Computed values

r²SCAN predicts that Al5As8Ga3 (Cm, #8) has an a-axis lattice constant of 13.90 Å, a unit-cell parameter b of 8.025 Å and a cell parameter along the c axis of 6.950 Å.
r²SCAN gives a neutral Rh-on-Y antisite (Rh_Y) in AgIn3Rh2Y3 (P31m, #157) (27-site supercell, all Δμ = 0 relative to the elemental phases) a formation energy E_f of 2.34 eV.
SevenNet-l3i5 (machine-learned potential) predicts that Mo3ReSn4W4 (Amm2, #38) has an atomic volume of 19.3 Å³ per atom.
MACE-MPA-0 (machine-learned potential) gives Sc substituting for Mn in MnAl (P4/mmm) (1 in 16) a substitutional energy of 0.60 eV.
r²SCAN gives Ga substituting for Zn (Ga_Zn) in pyrite-type O2Zn (1 out of 16) (remark: doubtful: a missing or small moment may come from starting with too little spin, or none) a substitutional energy of 1.22 eV.
HSE06 predicts that neutral interstitial Ir (Ir_i) in Ca3Ir2Si4 (C2/m, #12) (27-site supercell, all Δμ = 0 relative to the elemental phases) (remark: doubtful: it includes the strain energy of another functional's geometry) has a formation energy E_f of 0.74 eV.
r²SCAN predicts that a rubidium substitutional on potassium in HgKC₂N₂I (#63) (1 of 6 replaced) has a substitutional energy of -0.10 eV.
SCAN+rVV10 gives Al substituting for As (Al_As) in AsCu3S4 (P-43m, #215) (1 out of 4) a density of states within about 0.4 eV of the Fermi energy of 0.428 states/eV per atom.